amorphous In-Ga mixed oxide with a molar In-to-Ga ratio of 1:2, O atom (bonded to 2 In and 2 Ga; to 2 In and 1 Ga without the defect; 2.61 Å from the defect) at interstitial H (charge -1; as H on metal; nearest metals In at 1.8 Å, Ga at 1.9 Å, Ga at 2.6 Å, In at 2.7 Å and Ga at 3.2 Å); r²SCAN (remark: such values missed their lab check; a learned potential made the glass; usually not the lowest form at this charge); C_Q(¹⁷O) 3.07 MHz; quadrupole asymmetry parameter η 0.67
amorphous In-Zn oxide (In:Zn = 1:1), O atom (bonded to 1 In and 2 Zn; 3.26 Å from the defect) at an O vacancy with one H 4.1 Å away (charge -1; as H on metal; the missing O was bonded to 2 In and 2 Zn; the metals nearest to the vacant site are Zn at 1.6 Å, In at 1.8 Å, In at 2.5 Å, In at 3.1 Å and Zn at 3.3 Å); LAK on r2SCAN geometries (remark: such values missed their lab check; a learned potential made the glass; metals trap two of the electrons, and in HSE06 such forms are almost never as stable as charge +1); C_Q(¹⁷O) 4.46 MHz
a-In–Ga–Zn–O with cation ratio In:Ga:Zn = 10:1:1, O atom (bonded to 2 In and 1 Ga at 1.90 to 2.17 Å), quenched, defect-free, sample ID 7; LAK on r2SCAN geometries (remark: such values missed their lab check; a learned potential made the glass); C_Q(¹⁷O) 4.61 MHz
a-In–Ga–Zn–O with cation ratio In:Ga:Zn = 5:1:6, O atom (bonded to 1 In, 1 Ga and 2 Zn at 1.93 to 2.25 Å), quenched, defect-free, sample ID 6; LAK on r2SCAN geometries (remark: such values missed their lab check; a learned potential made the glass); C_Q(¹⁷O) -1.45 MHz
amorphous In-Ga-Zn oxide (In:Ga:Zn = 2:1:3), O atom (bonded to 1 In, 1 Ga and 2 Zn; 3.03 Å from the defect) at an O vacancy with one H 2.2 Å away (charge -1; as H on metal; the missing O was bonded to 1 Ga and 2 Zn; the metals nearest to the vacant site are In at 1.6 Å, In at 1.8 Å, Ga at 2.5 Å, Zn at 2.6 Å and Zn at 3.2 Å); r²SCAN (remark: such values missed their lab check; a learned potential made the glass; the structure isn't a minimum in HSE06; metals trap two of the electrons, and in HSE06 such forms are almost never as stable as charge +1; includes a lasting rearrangement of the glass); C_Q(¹⁷O) 2.65 MHz; quadrupole asymmetry parameter η 0.55
amorphous In-Ga mixed oxide with a molar In-to-Ga ratio of 1:5, O atom (bonded to 3 Ga; 2.90 Å from the defect) at an O vacancy (charge 0; the missing O was bonded to 4 Ga; nearest metals Ga at 1.9 Å, Ga at 1.9 Å, Ga at 2.4 Å, Ga at 2.8 Å and Ga at 3.1 Å); HSE06 on r2SCAN geometries (remark: such values missed their lab check; a learned potential made the glass; includes a lasting rearrangement of the glass); C_Q(¹⁷O) 6.91 MHz
amorphous Ga-Zn oxide (Ga:Zn = 2:1), O atom (bonded to 3 Ga and 1 Zn; to 2 Ga and 2 Zn without the defect; 2.72 Å from the defect) at an O vacancy holding one H (charge +1; as H on metal; the missing O was bonded to 2 Ga and 2 Zn; nearest metals Ga at 2.2 Å, Zn at 2.4 Å, Ga at 2.4 Å, Zn at 2.6 Å and Ga at 3.5 Å); LAK on r2SCAN geometries (remark: such values missed their lab check; a learned potential made the glass); C_Q(¹⁷O) -3.21 MHz
a-In–Ga–Zn–O with cation ratio In:Ga:Zn = 1:3:6, O atom (bonded to 1 Ga and 3 Zn; 3.28 Å from the defect) at interstitial H (charge +1; as a hydroxyl; nearest metals Zn at 2.4 Å, Zn at 2.4 Å, Zn at 2.5 Å, In at 2.8 Å and Ga at 2.8 Å); LAK on r2SCAN geometries (remark: such values missed their lab check; a learned potential made the glass; includes a lasting rearrangement of the glass); C_Q(¹⁷O) 2.57 MHz
a-In–Ga–Zn–O with cation ratio In:Ga:Zn = 2:3:1, O atom (bonded to 1 In, 1 Ga and 1 Zn at 1.89 to 2.07 Å), quenched, defect-free, sample ID 5; r2SCAN with semicore states (remark: such values missed their lab check; a learned potential made the glass); C_Q(¹⁷O) 4.84 MHz
a-In–Ga–Zn–O with cation ratio In:Ga:Zn = 3:1:1, O atom (bonded to 2 In and 1 Ga; 1.84 Å from the defect) at interstitial H (charge +1; as a hydroxyl; nearest metals Zn at 2.3 Å, In at 2.6 Å, In at 2.6 Å, In at 2.6 Å and In at 3.0 Å); LAK on r2SCAN geometries (remark: such values missed their lab check; a learned potential made the glass; the structure isn't a minimum in HSE06; includes a lasting rearrangement of the glass); C_Q(¹⁷O) 3.35 MHz
amorphous Ga-Zn mixed oxide with a molar Ga-to-Zn ratio of 1:5, O atom (bonded to 1 Ga and 2 Zn; 3.67 Å from the defect) at an O vacancy (charge +2; the missing O was bonded to 2 Ga and 1 Zn; nearest metals Ga at 1.9 Å, Zn at 2.2 Å, Zn at 3.3 Å, Zn at 3.5 Å and Zn at 3.5 Å); r²SCAN (remark: such values missed their lab check; a learned potential made the glass; includes a lasting rearrangement of the glass); C_Q(¹⁷O) 5.35 MHz; quadrupole asymmetry parameter η 0.17
amorphous In-Ga mixed oxide with a molar In-to-Ga ratio of 1:1, O atom (bonded to 3 Ga at 1.84 to 1.94 Å), quenched, defect-free, sample ID 5; LAK on r2SCAN geometries (remark: such values missed their lab check; a learned potential made the glass); C_Q(¹⁷O) 5.47 MHz
non-crystalline Ga2O3, O atom (bonded to 3 Ga at 1.80 to 1.94 Å), quenched, defect-free, sample ID 7; LAK on r2SCAN geometries (remark: such values missed their lab check; a learned potential made the glass; the sign means little, as η is near 1); C_Q(¹⁷O) -4.84 MHz
amorphous In-Ga-Zn oxide (In:Ga:Zn = 1:4:1), O atom (bonded to 1 In, 1 Ga and 1 Zn; 3.46 Å from the defect) at an O vacancy (charge 0; the missing O was bonded to 2 Ga; nearest metals Ga at 1.7 Å, Ga at 1.7 Å, Zn at 2.7 Å, Ga at 2.9 Å and Zn at 3.1 Å); LAK on r2SCAN geometries (remark: such values missed their lab check; a learned potential made the glass); C_Q(¹⁷O) 5.47 MHz
amorphous In-Ga oxide (In:Ga = 2:1), O atom (bonded to 3 In; 3.00 Å from the defect) at interstitial H (charge +1; as a hydroxyl; nearest metals In at 2.6 Å, Ga at 2.6 Å, In at 2.7 Å, In at 2.8 Å and In at 3.5 Å); LAK on r2SCAN geometries (remark: such values missed their lab check; a learned potential made the glass); C_Q(¹⁷O) 2.42 MHz
a-In–Ga–Zn–O with cation ratio In:Ga:Zn = 1:3:2, O atom (of a hydroxyl; neighbours In at 2.09 Å (which has 5 O), In at 2.16 Å (6 O); H at 0.986 Å; 0.99 Å from the defect) at interstitial H (charge +1; as a hydroxyl; nearest metals Ga at 2.4 Å, In at 2.5 Å, In at 2.5 Å, Zn at 2.7 Å and Ga at 2.9 Å); r²SCAN (remark: such values missed their lab check; a learned potential made the glass); C_Q(¹⁷O) 6.85 MHz; quadrupole asymmetry parameter η 0.34
amorphous Ga-Zn mixed oxide with a molar Ga-to-Zn ratio of 5:1, O atom (bonded to 2 Ga and 1 Zn at 1.80 to 2.15 Å), quenched, defect-free, sample ID 6; r2SCAN with semicore states (remark: such values missed their lab check; a learned potential made the glass); C_Q(¹⁷O) 5.73 MHz
a-In–Ga–Zn–O with cation ratio In:Ga:Zn = 4:1:1, O atom (bonded to 2 In and 1 Ga; 3.68 Å from the defect) at an O vacancy holding one H (charge -1; as H on metal; the missing O was bonded to 4 In; nearest metals In at 1.9 Å, In at 1.9 Å, In at 2.2 Å, In at 2.7 Å and In at 3.9 Å); LAK on r2SCAN geometries (remark: such values missed their lab check; a learned potential made the glass; it may ionize in a larger cell; metals trap two of the electrons, and in HSE06 such forms are almost never as stable as charge +1); C_Q(¹⁷O) 5.57 MHz
a-In–Ga–Zn–O with cation ratio In:Ga:Zn = 3:2:1, O atom (bonded to 1 Ga and 2 Zn; 3.10 Å from the defect) at an O vacancy (charge +2; the missing O was bonded to 1 Ga and 3 Zn; nearest metals Zn at 2.4 Å, Zn at 2.5 Å, Zn at 2.6 Å, Ga at 2.7 Å and In at 3.1 Å); HSE06 on r2SCAN geometries (remark: such values missed their lab check; a learned potential made the glass); C_Q(¹⁷O) 4.12 MHz
a-In–Ga–Zn–O with cation ratio In:Ga:Zn = 2:1:1, O atom (bonded to 1 In, 1 Ga and 1 Zn; 3.73 Å from the defect) at an O vacancy (charge +2; the missing O was bonded to 1 In, 2 Ga and 1 Zn; nearest metals Ga at 2.1 Å, Ga at 2.3 Å, In at 2.7 Å, Ga at 3.0 Å and Zn at 3.0 Å); r²SCAN (remark: such values missed their lab check; a learned potential made the glass; includes a lasting rearrangement of the glass); C_Q(¹⁷O) 4.86 MHz; quadrupole asymmetry parameter η 0.48
non-crystalline In2O3, O atom (bonded to 4 In; 3.75 Å from the defect) at an O vacancy (charge 0; the missing O was bonded to 3 In; nearest metals In at 1.8 Å, In at 2.0 Å, In at 2.6 Å, In at 3.5 Å and In at 3.8 Å); r²SCAN (remark: such values missed their lab check; a learned potential made the glass; the structure isn't a minimum in HSE06); C_Q(¹⁷O) 3.72 MHz; quadrupole asymmetry parameter η 0.17
amorphous In-Zn mixed oxide with a molar In-to-Zn ratio of 2:1, O atom (bonded to 4 In; 2.47 Å from the defect) at interstitial H (charge -1; as a hydroxyl; nearest metals Zn at 2.4 Å, In at 2.5 Å, Zn at 2.8 Å, Zn at 2.8 Å and Zn at 2.9 Å); LAK on r2SCAN geometries (remark: such values missed their lab check; a learned potential made the glass; it may ionize in a larger cell; metals trap two of the electrons, and in HSE06 such forms are almost never as stable as charge +1; includes a lasting rearrangement of the glass); C_Q(¹⁷O) 2.94 MHz
amorphous In-Ga-Zn oxide (In:Ga:Zn = 1:2:1), O atom (bonded to 1 In and 2 Ga at 1.82 to 2.20 Å), defect-free, quenched sample 6; LAK on r2SCAN geometries (remark: such values missed their lab check; a learned potential made the glass); C_Q(¹⁷O) 3.91 MHz
a-In–Ga–Zn–O with cation ratio In:Ga:Zn = 3:1:2, O atom (bonded to 1 Ga and 3 Zn; 3.80 Å from the defect) at interstitial H (charge +1; as a hydroxyl; nearest metals Zn at 2.5 Å, In at 2.5 Å, In at 2.8 Å, In at 2.9 Å and Ga at 2.9 Å); LAK on r2SCAN geometries (remark: such values missed their lab check; a learned potential made the glass); C_Q(¹⁷O) -3.05 MHz
amorphous In-Zn mixed oxide with a molar In-to-Zn ratio of 1:2, O atom (bonded to 1 In and 3 Zn at 1.94 to 2.10 Å), quenched, defect-free, sample ID 6; LAK on r2SCAN geometries (remark: such values missed their lab check; a learned potential made the glass); C_Q(¹⁷O) -1.55 MHz
amorphous Ga-Zn mixed oxide with a molar Ga-to-Zn ratio of 1:1, O atom (of a hydroxyl; neighbours Ga at 1.98 Å (which has 5 O), Zn at 1.98 Å (4 O), Zn at 2.00 Å (4 O); H at 1.019 Å; 1.02 Å from the defect) at interstitial H (charge +1; as a hydroxyl; nearest metals Zn at 2.3 Å, Ga at 2.3 Å, Zn at 2.4 Å, Ga at 2.6 Å and Ga at 2.6 Å); HSE06 on r2SCAN geometries (remark: such values missed their lab check; a learned potential made the glass); C_Q(¹⁷O) -2.73 MHz; quadrupole asymmetry parameter η 0.21
amorphous In-Zn oxide (In:Zn = 1:3), O atom (bonded to 1 In and 2 Zn; 3.93 Å from the defect) at an O vacancy with one H 3.4 Å away (charge -1; as H on metal; the missing O was bonded to 4 Zn; the metals nearest to the vacant site are In at 1.8 Å, Zn at 1.9 Å, Zn at 1.9 Å, Zn at 2.7 Å and Zn at 3.1 Å); HSE06 on r2SCAN geometries (remark: such values missed their lab check; a learned potential made the glass; it may ionize in a larger cell; metals trap two of the electrons, and in HSE06 such forms are almost never as stable as charge +1; the sign means little, as η is near 1); C_Q(¹⁷O) 2.76 MHz
amorphous In-Zn oxide (In:Zn = 5:1), O atom (bonded to 4 In; 3.95 Å from the defect) at an O vacancy holding two H (charge +2; as one H on metal and a hydroxyl; the missing O was bonded to 3 In; nearest metals In at 1.9 Å, In at 2.2 Å, In at 2.7 Å, In at 3.1 Å and In at 3.3 Å); HSE06 on r2SCAN geometries (remark: such values missed their lab check; a learned potential made the glass); C_Q(¹⁷O) 1.10 MHz
amorphous Ga-Zn oxide (Ga:Zn = 1:2), O atom (bonded to 1 Ga and 3 Zn at 1.85 to 2.13 Å), defect-free, quenched sample 4; r2SCAN with semicore states (remark: such values missed their lab check; a learned potential made the glass); C_Q(¹⁷O) -2.29 MHz
amorphous In-Ga mixed oxide with a molar In-to-Ga ratio of 3:1, O atom (bonded to 1 In and 2 Ga; 3.66 Å from the defect) at an O vacancy holding two H (charge +2; as one H on metal and a hydroxyl; the missing O was bonded to 3 In and 1 Ga; nearest metals In at 2.1 Å, Ga at 2.2 Å, In at 2.2 Å, In at 2.5 Å and In at 3.4 Å); r²SCAN (remark: such values missed their lab check; a learned potential made the glass); C_Q(¹⁷O) 5.07 MHz; quadrupole asymmetry parameter η 0.57